Simulation summary

| formula | symmetry | system | method | remark | result |
|---|---|---|---|---|---|
| hexagonal Ba<sub>3</sub>SrTa<sub>2</sub>O<sub>9</sub> | P6<sub>3</sub>/mmc | - | r2SCAN | doubtful | electron effective mass m* 1.41 mₑ |
| hexagonal NbWS<sub>4</sub> | P-6m2 | -1% biaxial strain in the (0001) plane | GFN1-xTB (tight binding) | without LO-TO splitting | maximum zone-center phonon frequency (no LO-TO splitting) 440 cm⁻¹ |